Calculated properties

a constant relaxation time in r2SCAN with spin-orbit coupling predicts that Na2HgSn (Cmcm) (temperature: 300, doping: 20) has a S (n-type, 10²⁰ cm⁻³, 300 K, constant τ) of -1 μV/K and a p-type Seebeck coefficient S (CRTA, p = 10²⁰ cm⁻³, T = 300 K) of 28 μV/K.